DFT results

LiInTe₂ (lithium indium telluride) [R3m], +2% biaxial strain in the (0001) plane by GGA-PBE → mean in-plane stress, positive in tension 1.082 GPa